We ran r²SCAN on Bi on amorphous ZrO2 (remark: a learned potential made the glass) and found that its work function of the separated electrode is 4.06 eV and its unrelaxed work of separation is 0.198 J m-2.
When Nb3Sb deposited on amorphous Al2O3 is calculated with r²SCAN (remark: a learned potential made the glass), the work function of the separated electrode is 4.14 eV and the unrelaxed work of separation is 0.807 J m-2.
When Y deposited on amorphous Al2O3 is calculated with r²SCAN (remark: a learned potential made the glass), the work function of the separated electrode is 3.01 eV.
We ran r²SCAN on Bi deposited on amorphous HfO2 (remark: a learned potential made the glass) and found that its work function of the separated electrode is 4.11 eV and its unrelaxed work of separation is 0.226 J m-2.